a substrate-free Hf0.5Zr0.5O2 film 7 cation layers thick, cut parallel to the (100) plane of the monoclinic P21/c crystal (layered order with Hf and Zr each on every other plane, no surface passivation) was studied in HSE06 on r2SCAN+rVV10 geometries (remark: not checked against measurements; the k-mesh can miss a band edge), where its depth of the valence band maximum below the higher of the two surface vacuum levels equals 8.20 eV, its ionization potential (IP) at the face with the lower vacuum level equals 7.95 eV, its electron affinity of the surface with the higher vacuum level equals 3.16 eV, its lower-vacuum-level-side electron affinity equals 2.91 eV and its theoretical E_gap (counting any surface states) equals 5.04 eV.
Within one-shot HSE06 on r2SCAN+rVV10 orbitals and geometries, a substrate-free HfO2 film 8 cation layers thick, cut parallel to the (-101) plane of the monoclinic P21/c crystal (each face with 3 O exchanged for NH per 35 Å²) (remark: this method missed its lab check; sensitive to the arrangement of H; the k-mesh can miss a band edge) is found to have an ionisation energy from the bulk band edge (mean of both faces) of 6.17 eV.
a substrate-free ZrO2 film 5 cation layers thick, cut parallel to the (111) plane of the monoclinic P21/c crystal (each face with 4 O exchanged for NH per 49 Å²) was studied in r2SCAN+rVV10 (remark: not checked against measurements; sensitive to the arrangement of H; the k-mesh can miss a band edge), where its ionization energy averaged over both surfaces equals 5.28 eV, its mean of the top- and bottom-surface EAs equals 1.40 eV and its theoretical E_gap (counting any surface states) equals 3.88 eV.